Computed values

| crystal | theory | remark | result |
|---|---|---|---|
| P6/mmm NdGa2(0001) on P21 HfZrO4(001) [ferroelectric hafnia (100)] | r2SCAN+rVV10 | this method failed a lab check: work of separation | work of separation 1.96 J/m² |
| P63/mmc TaS2(0001) on Fm-3m ZrN(100) | r2SCAN+rVV10 | - | work of separation 2.02 J/m²; shortest distance across 2.63 Å; contact potential 3.94 eV |
| PtSe2(0001)/SnO2(100) stack | r2SCAN+rVV10 | this method failed a lab check: work of separation | work of separation 0.410 J/m² |
| F-43m ZnTe(110) on P21/c SrNb2O6(010) | r2SCAN+rVV10 | - | work of separation 0.448 J/m²; shortest distance across 2.05 Å; interface dipole 0.842 eV |